DFT results

ωB97M-V/SMD//B3LYP-D4 with no outer waters gives the monocation [Cr(C<sub>5</sub>H<sub>7</sub>O<sub>2</sub>)(OH)(H<sub>2</sub>O)<sub>3</sub>]⁺ in water solution (octahedral, quartet, ligand bound by 2 carbonyl O; ligand, in any protonation state: acetylacetonate) a Wiberg bond order from Cr to the ligand's carbonyl O of 0.45, a Cr–OH Wiberg bond index of 0.66, a smallest Cr–O(water) Wiberg bond index (WBI) of 0.23 and a highest Wiberg bond index (WBI) between Cr and a coordinated water molecule of 0.27.